DFT results

| compound | symmetry | case | theory | remark | result |
|---|---|---|---|---|---|
| AuGeTeO6 | C2/c, #15 | - | DFT (r2SCAN) | - | main component Vzz of the EFG tensor at Au 12.3 ×10²¹ V/m²; asymmetry parameter of the electric field gradient at Au 0.96; abs(CQ) for Au 163 MHz; highest Au NQR frequency 93.5 MHz |
| SrAgAu2Al | I-4m2 | 197Au Mössbauer spectrum | DFT (r2SCAN) | - | gold quadrupole splitting Δ -2.07 mm/s; main component Vzz of the EFG tensor at Au -18.9 ×10²¹ V/m²; asymmetry parameter of the electric field gradient at Au 0.45 |
| C20H28AuS6 | P-1, #2 | 197Au Mössbauer spectrum | r2SCAN+rVV10 | - | gold quadrupole splitting Δ 1.64 mm/s; main component Vzz of the EFG tensor at Au 14.6 ×10²¹ V/m²; asymmetry parameter of the electric field gradient at Au 0.60 |
| 21R-SiC | R3m, #160 | CB electrons | r2SCAN + spin-orbit coupling | - | Seebeck coefficient at 900 K and a carrier concentration of 1e+19 cm⁻³ -441 uV/K |
| Al2Ge2O7 | C2/c | - | r2SCAN with HSE06 band edges | only lower bounds | n-type pinning energy below the conduction band minimum 1.07 eV |
| GaNbIr2 | P4/mmm, #123 | - | DFT (r2SCAN) | - | abs(CQ) for Nb 2.12 MHz; highest Nb NQR frequency 0.353 MHz |
| LiBa3Os2O9 | P63/mmc | 189Os Mössbauer spectrum | DFT (r2SCAN) | - | Os Mössbauer quadrupole coupling constant e²qQ -3.28 mm/s; main component Vzz of the EFG tensor at Os -4.60 ×10²¹ V/m²; asymmetry parameter of the electric field gradient at Os 0.00 |
| AlCuIrCa2 | Imm2, #44 | - | DFT (r2SCAN) | - | main component Vzz of the EFG tensor at Ir -22.2 ×10²¹ V/m²; asymmetry parameter of the electric field gradient at Ir 0.66 |
| Cs2Hg3CdF12 | R-3m | - | DFT (r2SCAN) | - | abs(CQ) for Hg 65.0 MHz; highest Hg NQR frequency 33.0 MHz |
| Ba2BiScO6 | Fm-3m | at 300 K | DFT (r2SCAN) | - | frequency at 50% cumulative lattice thermal conductivity for 100 nm grains 111 cm⁻¹; frequency at 90% cumulative lattice thermal conductivity for 100 nm grains 286 cm⁻¹ |
| P-43m Cu3VSe4(100)/Amm2 BaTiO3(100) interface | - | - | r2SCAN+rVV10 | - | work of separation 0.77 J/m2; interface dipole 2.28 eV |
| zircon-type ZrSiO4 | - | F-on-O substitution complexed with a F-on-O substitution | hybrid DFT (HSE06) | another spin is within 0.1 eV | total magnetic moment in charge state -2 2 μ_B |